Calculated properties

Formula	System	Method	Remark	Result
one H atom on a free-standing trigonal prismatic (1H) WSe$_{2}$ monolayer with one top-plane Se atom removed	where it lands from below	rev-vdW-DF2 on r²SCAN+rVV10 geometries	-	net spin moment 1 μB
AlN	(Hf$_{Al}$ + Zn$_{Al}$) complex, charge -1, spin 1/2, about Cs symmetry, nucleus: Al with 4 N at 1.89 to 1.93 Å, 2.99 Å from the atom with the most spin, mean of 2 alike	r²SCAN on HSE06 geometries	the isotropic part lacks core polarization	isotropic ²⁷Al hyperfine coupling a 12.7 MHz; axial ²⁷Al hyperfine coupling b (A∥ = a + 2b) 7.81 MHz